Calculated properties

crystal, case, theory, remark, result
N substituting for O near the interface of Al2O3 on Al0.25Ga0.75N(0001), "Al2O3/Al0.25Ga0.75N interface #2 (N-polar, (000-1)), 1.7 Å on the amorphous Al2O3 side, bonded to 3 Al", hybrid DFT (HSE06), one site in one model; this method missed its lab check, "14N isotropic hyperfine interaction at the main spin-bearing atom, charge state +2 34.0 MHz"
N on O's site with added F near the interface of amorphous SiO2 on amorphous InGaZnO4 (model 2), 3.5 Å into the amorphous InGaZnO4 from interface 1, hybrid DFT (HSE06), one site in one model; this method missed its lab check, "14N isotropic hyperfine interaction at the main spin-bearing atom, charge state +5 116.0 MHz"
O vacancy with added N near the Al2SiO5/GaN(0001) interface, "GaN(0001)/a-Al2SiO5, Ga face, interface 1, distance 0.8 Å into a-Al2SiO5", hybrid DFT (HSE06), one site in one model; this method missed its lab check, "14N isotropic hyperfine interaction at the main spin-bearing atom, charge state +3 24.9 MHz"